Calculated properties

r²SCAN+rVV10//rev-vdW-DF2 gives the bond scission of adsorbed BHCl that gives BCl* and H* on rhodium (111) (remark: the same calculation in rev-vdW-DF2 missed its lab check; the saddle is mainly another motion than the bond's breaking; the slab's lower magnetic state isn't used) an activation energy (E_a) relative to the adsorbed reactant state of 0.02 eV.
r²SCAN on r²SCAN+rVV10 geometries predicts that the reaction Si-F + H2O → Si-OH + HF of one molecule with one Si-F bond in fluorinated silicate glass (SiOF) containing 7 at.% F (Si36F8O68 cell) (at one 1.58 Å bond picked as typical, with the attacked Si bonded to F at 1.58, O at 1.60, O at 1.62 and O at 1.62 Å, and the leaving F to 1 Si) (remark: the same calculation in r2SCAN+rVV10 missed its lab check on reaction energies; the glass is a bond-switching model) has an E(reacted glass) + E(gas-phase by-product) − E(pristine glass) − E(gas-phase reactant) of 0.38 eV.
transition-state theory on CCSD(T)//PBE0-D3(BJ) predicts that the gas-phase reaction AsH3 + HF → AsH2F + H2 (remark: not checked against measurements; the barrier from the reactants' complex may be much higher) has a decadic logarithm of the rate per molecule (s⁻¹) at T = 200 °C with 100 Pa of the co-reactant of -22.9, a decadic logarithm of the rate per molecule (s⁻¹) at T = 300 °C with 100 Pa of the co-reactant of -18.2 and a decadic logarithm of the rate per molecule (s⁻¹) at T = 400 °C with 100 Pa of the co-reactant of -14.8.
ωB97M-V//r²SCAN+rVV10 gives the reaction butanal → C4H7O* + H* (as an enolate) on hydroxylated monoclinic ZrO2(-111), with 4.5 bridging OH per nm² (1.33 nm² cell) (remark: r2SCAN+rVV10 missed its lab check on barriers; includes a rearrangement of the surface) an activation barrier relative to the adsorbed state of 0.74 eV.